compound; case; method; remark; eigenvalue of A(²⁹Si) closest to zero [MHz]; ²⁹Si A-tensor principal component of second-largest magnitude [MHz]; largest-magnitude principal component of A(²⁹Si) [MHz]
Si; Cu interstitial defect adjacent to a Zn substitutional, charge +1, spin 1, about C3v symmetry, nucleus: Si with 4 Si at 2.36 to 2.37 Å, 3.79 Å from the atom with the most spin, mean of 6 alike; HSE06; "the ground state is unsure; probably depends on the cell's size; the isotropic part lacks core polarization"; -2.39; -2.53; -9.30